Simulation summary

## AgC2O2 in P21/c
r2SCAN+SOC results
undoped conductivity σ divided by scattering time τ at 900 K: 0.00047 ×10¹⁸ per Ω m s